Calculated properties

crystal	symmetry	system	functional	remark	result
CsGaS2-mC16	C2/c	(001) surface, 8.3 Å film	DFT (PBE)	-	mean distance to the nearest neighbour 2.580 Å; distance between the film's outermost nuclei 7.340 Å; shortest distance between two atoms 2.141 Å
VSSe	P3m1	sheet, 2 layers	PBE+D3(BJ)	-	mean distance to the nearest neighbour 2.381 Å; height between the outermost atoms 8.779 Å; mean spacing of the layers 5.630 Å
BaAu2	P6/mmm	(11-20) surface, 12.0 Å film	DFT (PBEsol)	-	mean distance to the nearest neighbour 2.969 Å; distance between the film's outermost nuclei 9.602 Å; shortest distance between two atoms 2.750 Å
NbMo5	P2/m, No. 10	(100) facet, 5.5 Å film	DFT (PBE)	-	mean distance to the nearest neighbour 2.532 Å; distance between the film's outermost nuclei 4.001 Å; shortest distance between two atoms 2.488 Å
ordered W0.5Mo0.5N	P3m1, No. 156	(11-20) facet, 8.7 Å film	DFT (PBEsol)	-	mean distance to the nearest neighbour 1.980 Å; distance between the film's outermost nuclei 7.588 Å; shortest distance between two atoms 1.927 Å
LaPt2GeSi	P4/nmm, No. 129	(100) facet, 4.4 Å film	DFT (PBE)	-	mean distance to the nearest neighbour 2.553 Å; distance between the film's outermost nuclei 2.834 Å; shortest distance between two atoms 2.446 Å
theta-Al2O3	-	(110) facet, 8.6 Å film	DFT (PBE)	-	mean distance to the nearest neighbour 1.771 Å; distance between the film's outermost nuclei 7.900 Å; shortest distance between two atoms 1.730 Å
Pt3S3TeSe2	-	sheet	DFT (PBE)	-	mean distance to the nearest neighbour 2.480 Å; height between the outermost atoms 2.712 Å; lattice constant a 6.413 Å; mean distance from Se to its 3 nearest neighbours 2.496 Å; mean distance from Te to its 3 nearest neighbours 2.642 Å
AuCuAl2	P21/m, No. 11	(100) facet, 6.2 Å film	DFT (PBEsol)	-	mean distance to the nearest neighbour 2.497 Å; distance between the film's outermost nuclei 4.479 Å; shortest distance between two atoms 2.476 Å
InAg3	I4/mmm, No. 139	(100) facet, 6.3 Å film	DFT (PBE)	-	mean distance to the nearest neighbour 2.937 Å; distance between the film's outermost nuclei 4.586 Å; shortest distance between two atoms 2.909 Å
MnTe	P63/mmc, No. 194	(11-20) facet, 8.3 Å film	DFT (PBEsol)	not the ground state	mean distance to the nearest neighbour 2.704 Å; distance between the film's outermost nuclei 6.636 Å; shortest distance between two atoms 2.675 Å
TiMoN2	P-6m2, No. 187	(11-20) facet, 5.7 Å film	DFT (PBE)	-	mean distance to the nearest neighbour 2.047 Å; distance between the film's outermost nuclei 4.199 Å; shortest distance between two atoms 1.984 Å
Fe2TeO6	P42/mnm	(001) surface, 4.5 Å film	DFT (PBE)	not the ground state	mean distance to the nearest neighbour 1.884 Å; distance between the film's outermost nuclei 2.863 Å; shortest distance between two atoms 1.876 Å
HgMg3S3Se	P3m1	(11-20) surface, 8.3 Å film	DFT (PBE)	-	mean distance to the nearest neighbour 2.441 Å; distance between the film's outermost nuclei 6.696 Å; shortest distance between two atoms 2.372 Å
ordered In0.5Ga0.5Te	R-3m, No. 166	(11-20) facet, 4.3 Å film	DFT (PBE)	-	mean distance to the nearest neighbour 2.898 Å; distance between the film's outermost nuclei 2.876 Å; shortest distance between two atoms 2.857 Å
FePdSi2	P21, No. 4	(001) facet, 14.0 Å film	DFT (PBE)	doubtful	mean distance to the nearest neighbour 2.349 Å; distance between the film's outermost nuclei 12.76 Å; shortest distance between two atoms 2.281 Å